DFT results

| Formula | Symmetry | Method | Electron effective mass [mₑ] |
|---|---|---|---|
| Au1 Be1 O4 V1 | I-4 | LDA+U | 1.14 |
| Al1 Cs1 S1 Se1 | Ama2 | MVS | 0.41 |
| Cu2 O2 Sn1 | C2/c | DFT (r2SCAN) | 0.34 |
| Cs1 H2 I4 Rb1 | I422 | hybrid DFT (HSE06) | 0.32 |
| Bi1 Mg2 O6 Y1 | R3 | DFT (PBEsol) | 0.47 |
| Ag2 As1 N4 P1 | I-4 | optB88-vdW | 0.27 |
| Be2 Cd2 Mg1 Te5 | I-4m2 | DFT (r2SCAN) | 0.18 |
| C6 Hf1 Si5 | R3 | DFT (r2SCAN) | 0.45 |
| Ag4 S2 Te2 Ti1 | C2 | DFT (r2SCAN) | 2.44 |
| Hg1 Pb2 S5 Sn2 | Cm | r²SCAN+rVV10 | 0.29 |
| Au1 O2 Rb5 Te1 | P4/mmm | DFT (PBEsol) | 0.92 |
| Cd2Si2AsN3 | C2 | HISS | 0.23 |